| crystal | system | theory | remark | work function of the bare surface [eV] |
|---|---|---|---|---|
| adsorbate-free Ti(0001) surface | ordered monolayer of the carboxylic acid C5H10O2 (R-COOH → RCOO* + ½ H2, R = butyl), 4.49 molecules per nm², 1 per cell | optB88-vdW on rev-vdW-DF2 geometries | not checked against measurements; r2SCAN+rVV10's magnetism here may be an artefact; noisy by about 0.05 eV | 4.58 |
| adsorbate-free Ir(111) surface | ordered monolayer of the amine C6H7N (R-NH2 → RNH2*, R = phenyl), 3.93 molecules per nm², 2 per cell | rev-vdW-DF2 | not checked against measurements | 5.79 |
| adsorbate-free Ni(111) surface | ordered monolayer of C6H6O (R-OH → RO* + ½ H2, R = phenyl), 3.85 molecules per nm², 2 per cell | r²SCAN+rVV10 on rev-vdW-DF2 geometries | not checked against measurements | 5.01 |
| bare Mo(110) | ordered monolayer of the carboxylic acid C12H25NO2 (R-COOH → RCOO* + ½ H2, R = 11-aminoundecyl), 4.77 molecules per nm², 1 per cell | BEEF-vdW on rev-vdW-DF2 geometries | not checked against measurements | 4.79 |
| theta-TaN(0001) terminated by Ta | ordered monolayer of the amine C12H27N (R-NH2 → RNH2*, R = dodecyl), 3.84 molecules per nm², 2 per cell | BEEF-vdW on rev-vdW-DF2 geometries | not checked against measurements | 5.25 |
| clean RuAl(110) surface | ordered monolayer of the carboxylic acid C9H18O2 (R-COOH → RCOO* + ½ H2, R = octyl), 3.99 molecules per nm², 1 per cell | optB88-vdW on rev-vdW-DF2 geometries | not checked against measurements; r2SCAN+rVV10's magnetism here may be an artefact; noisy by about 0.05 eV | 4.91 |
| adsorbate-free Ta(110) surface | ordered monolayer of the alkyne C8H6 (R-C≡CH → RCC* + ½ H2, R = phenyl), 5.21 molecules per nm², 2 per cell | optB88-vdW on rev-vdW-DF2 geometries | not checked against measurements; noisy by about 0.05 eV | 4.99 |
| adsorbate-free Cu(110) surface | ordered monolayer of the carboxylic acid C7H6O2 (R-COOH → RCOO* + ½ H2, R = phenyl), 3.72 molecules per nm², 1 per cell | BEEF-vdW on rev-vdW-DF2 geometries | not checked against measurements | 4.66 |
| clean RuO₂(110) surface | ordered monolayer of the carboxylic acid C7H6O2 (R-COOH → RCOO* + H*, R = phenyl, H* on a surface anion), 5.1 molecules per nm², 2 per cell | rev-vdW-DF2 | not checked against measurements; r2SCAN+rVV10's magnetism here may be an artefact | 5.68 |
| adsorbate-free Al(111) surface | ordered monolayer of the thiol C18H38S (R-SH → RS* + ½ H2, R = octadecyl), 4.84 molecules per nm², 1 per cell | rev-vdW-DF2 | not checked against measurements | 4.32 |
| adsorbate-free W(110) surface | ordered monolayer of the carboxylic acid C12H22O2 (R-COOH → RCOO* + ½ H2, R = undec-10-enyl), 3.54 molecules per nm², 1 per cell | r²SCAN+rVV10 on rev-vdW-DF2 geometries | not checked against measurements | 5.02 |
| clean TiC(100) surface | ordered monolayer of the phosphonic acid C4H11O3P (R-PO(OH)2 → RPO3H* + ½ H2, R = butyl), 4.29 molecules per nm², 2 per cell | optB88-vdW on rev-vdW-DF2 geometries | not checked against measurements; noisy by about 0.05 eV | 4.70 |